{"compound": "arsenic(III) selenide (201)", "space_group": "Pnma, #62", "system": "terminated by Se over As3Se3", "method": "r2SCAN+rVV10", "energy of occupied surface states above the valence band maximum [eV]": 0.16, "scalar surface stress ½ Tr f (positive if tensile) [N/m]": 0.3}
{"compound": "praseodymium metaborate (110)", "space_group": "C2/c, #15", "system": "terminated by O over O and B", "method": "r²SCAN", "remark": "4f levels left out", "energy of occupied surface states above the valence band maximum [eV]": 0.77, "energy separation of unfilled surface states below the conduction-band bottom [eV]": 0.14, "scalar surface stress ½ Tr f (positive if tensile) [N/m]": 1.3}
{"compound": "chromium tetrafluoride (310)", "space_group": "C2/c, #15", "system": "terminated by F over F and 2 F", "method": "r2SCAN+U+rVV10", "energy of occupied surface states above the valence band maximum [eV]": 0.88, "scalar surface stress ½ Tr f (positive if tensile) [N/m]": -0.3}
{"compound": "Ruddlesden-Popper dicalcium manganate (110)", "space_group": "I4_1/acd, #142", "system": "terminated by O over Ca4Mn2O6", "method": "r2SCAN+U", "energy of occupied surface states above the valence band maximum [eV]": 0.68, "scalar surface stress ½ Tr f (positive if tensile) [N/m]": 1.7}
{"compound": "nickel(II) hexafluoroantimonate (011)", "space_group": "P-1, #2", "system": "terminated by F over F and F", "method": "r2SCAN+U+rVV10", "energy of occupied surface states above the valence band maximum [eV]": 0.22, "scalar surface stress ½ Tr f (positive if tensile) [N/m]": 0.2}
{"compound": "O3VZn (010)", "space_group": "Cmcm, #63", "system": "terminated by O over ZnV", "method": "r2SCAN+U", "energy of occupied surface states above the valence band maximum [eV]": 0.48, "scalar surface stress ½ Tr f (positive if tensile) [N/m]": -1.5}
{"compound": "cesium perrhenate (101)", "space_group": "Pnma, #62", "system": "terminated by O over Cs", "method": "r²SCAN", "energy of occupied surface states above the valence band maximum [eV]": 0.30, "scalar surface stress ½ Tr f (positive if tensile) [N/m]": 0.0}
{"compound": "strontium nickelate (21-30)", "space_group": "P6_3mc, #186", "system": "terminated by O over O, Sr and O", "method": "r2SCAN+U", "energy of occupied surface states above the valence band maximum [eV]": 0.66, "energy separation of unfilled surface states below the conduction-band bottom [eV]": 0.16, "scalar surface stress ½ Tr f (positive if tensile) [N/m]": -0.4}
{"compound": "Ag2InS4Sb (100)", "space_group": "Pmn2_1, #31", "system": "terminated by Ag over S", "method": "r2SCAN+rVV10", "energy of occupied surface states above the valence band maximum [eV]": 0.27, "scalar surface stress ½ Tr f (positive if tensile) [N/m]": -1.0}
{"compound": "Co(VO)2(PO4)2", "space_group": "P21/c", "system": "(001) surface, ending in O (out of O2P) over O, V, O, OP (out of O2P) and O", "method": "r2SCAN+U", "energy of occupied surface states above the valence band maximum [eV]": 0.88, "scalar surface stress ½ Tr f (positive if tensile) [N/m]": 1.1}
{"compound": "Sr2YAlS5", "space_group": "Cmc21", "system": "(100) surface, ending in Sr2YAlS5 over Sr2YAlS5", "method": "r²SCAN", "energy of occupied surface states above the valence band maximum [eV]": 0.46, "scalar surface stress ½ Tr f (positive if tensile) [N/m]": -0.1}
{"compound": "In6O12W (10-11)", "space_group": "R-3, #148", "system": "terminated by InO2 over In", "method": "r²SCAN", "energy of occupied surface states above the valence band maximum [eV]": 0.58, "scalar surface stress ½ Tr f (positive if tensile) [N/m]": -1.1}
{"compound": "double perovskite La2NaO6Os (010)", "system": "terminated by O over O", "method": "r²SCAN", "energy of occupied surface states above the valence band maximum [eV]": 0.38, "scalar surface stress ½ Tr f (positive if tensile) [N/m]": -0.2}
{"compound": "gamma-calcium orthogermanate (100)", "system": "terminated by Ca over 2 O", "method": "r²SCAN", "energy of occupied surface states above the valence band maximum [eV]": 0.14, "energy separation of unfilled surface states below the conduction-band bottom [eV]": 0.36, "scalar surface stress ½ Tr f (positive if tensile) [N/m]": -1.0}
{"compound": "rubidium ozonide (010)", "space_group": "P2_1/c, #14", "system": "terminated by O over O and Rb2O2", "method": "r²SCAN", "energy of occupied surface states above the valence band maximum [eV]": 0.37, "scalar surface stress ½ Tr f (positive if tensile) [N/m]": 0.2}
{"compound": "C8H12Li2N2O13 (10-1)", "space_group": "P2_1/m, #11", "system": "terminated by O over 2 H", "method": "r2SCAN+rVV10", "energy of occupied surface states above the valence band maximum [eV]": 0.20, "scalar surface stress ½ Tr f (positive if tensile) [N/m]": -0.3}
{"compound": "Ge2HfO7Sr (100)", "space_group": "C2, #5", "system": "terminated by GeO over O", "method": "r²SCAN", "energy of occupied surface states above the valence band maximum [eV]": 0.86, "scalar surface stress ½ Tr f (positive if tensile) [N/m]": -1.4}
{"compound": "delafossite copper(I) aluminate (01-12)", "space_group": "R-3m, #166", "system": "terminated by O over CuAl", "method": "r²SCAN", "energy of occupied surface states above the valence band maximum [eV]": 0.26, "scalar surface stress ½ Tr f (positive if tensile) [N/m]": 1.5}
{"compound": "BaGa2O(BO3)2", "space_group": "R32", "system": "(10-14) surface, ending in O over Ga, O and O", "method": "r²SCAN", "energy of occupied surface states above the valence band maximum [eV]": 0.46, "energy separation of unfilled surface states below the conduction-band bottom [eV]": 0.46, "scalar surface stress ½ Tr f (positive if tensile) [N/m]": 0.0}
{"compound": "K3AsS4", "space_group": "Pnma", "system": "(011) surface, ending in half a plane of S over S", "method": "r2SCAN+rVV10", "energy of occupied surface states above the valence band maximum [eV]": 0.26, "scalar surface stress ½ Tr f (positive if tensile) [N/m]": 0.3}
{"compound": "As2Te2Se", "space_group": "R-3m", "system": "(01-18) surface, ending in Te over As", "method": "r2SCAN+rVV10", "energy of occupied surface states above the valence band maximum [eV]": 0.22, "scalar surface stress ½ Tr f (positive if tensile) [N/m]": 0.1}
{"compound": "orthorhombic perovskite scandium chromite (001)", "system": "terminated by 2 O over O", "method": "r2SCAN+U", "energy of occupied surface states above the valence band maximum [eV]": 0.24, "energy separation of unfilled surface states below the conduction-band bottom [eV]": 0.48, "scalar surface stress ½ Tr f (positive if tensile) [N/m]": 2.1}
{"compound": "Ag2AsO6V (001)", "space_group": "P-1, #2", "system": "terminated by a half-occupied layer of O over Ag", "method": "r²SCAN", "energy of occupied surface states above the valence band maximum [eV]": 0.28, "scalar surface stress ½ Tr f (positive if tensile) [N/m]": 0.2}
{"compound": "kyanite-type Al2GeO5 (001)", "system": "terminated by 2 O over Al", "method": "r²SCAN", "energy of occupied surface states above the valence band maximum [eV]": 0.72, "scalar surface stress ½ Tr f (positive if tensile) [N/m]": 2.0}
{"compound": "Co2O11Se2V2 (102)", "space_group": "P2_1/m, #11", "system": "terminated by O over O, 3 O, O4Se, Co2V2O2 and Se", "method": "r2SCAN+U", "energy of occupied surface states above the valence band maximum [eV]": 0.17, "energy separation of unfilled surface states below the conduction-band bottom [eV]": 0.12, "scalar surface stress ½ Tr f (positive if tensile) [N/m]": 0.5}
{"compound": "rhombohedral ferric sulphate (0001)", "system": "terminated by Fe over 3 O", "method": "r2SCAN+U", "energy of occupied surface states above the valence band maximum [eV]": 0.27, "energy separation of unfilled surface states below the conduction-band bottom [eV]": 0.35, "scalar surface stress ½ Tr f (positive if tensile) [N/m]": -0.5}
{"compound": "F6FeGa (10-14)", "space_group": "R-3, #148", "system": "terminated by 2 F over FeGaF2", "method": "r2SCAN+U", "energy of occupied surface states above the valence band maximum [eV]": 1.06, "scalar surface stress ½ Tr f (positive if tensile) [N/m]": -0.2}
{"compound": "Ba6Hf5S16", "space_group": "I4/mmm", "system": "(100) surface, ending in Ba6Hf5S16 over Ba6Hf5S16", "method": "r2SCAN+rVV10", "energy of occupied surface states above the valence band maximum [eV]": 0.73, "scalar surface stress ½ Tr f (positive if tensile) [N/m]": 1.0}
{"compound": "B6Ge2O16Sr3 (001)", "space_group": "P-1, #2", "system": "terminated by a half-occupied layer of O over GeO, a half-occupied layer of O and BO", "method": "r²SCAN", "energy of occupied surface states above the valence band maximum [eV]": 2.51, "scalar surface stress ½ Tr f (positive if tensile) [N/m]": 0.7}
{"compound": "rock-salt cesium fluoride (100)", "space_group": "Fm-3m, #225", "system": "terminated by CsF over CsF", "method": "r²SCAN", "energy of occupied surface states above the valence band maximum [eV]": 0.20, "scalar surface stress ½ Tr f (positive if tensile) [N/m]": 0.4}
{"compound": "AgBiCr4O14 (100)", "space_group": "I4, #79", "system": "terminated by O over O, a half-occupied layer of O and Cr", "method": "r²SCAN", "energy of occupied surface states above the valence band maximum [eV]": 0.35, "energy separation of unfilled surface states below the conduction-band bottom [eV]": 0.10, "scalar surface stress ½ Tr f (positive if tensile) [N/m]": 0.9}
{"compound": "LaAgO2", "space_group": "P63/mmc", "system": "(11-20) surface, ending in LaAgO2 over LaAgO2", "method": "r²SCAN", "energy of occupied surface states above the valence band maximum [eV]": 0.49, "scalar surface stress ½ Tr f (positive if tensile) [N/m]": -0.4}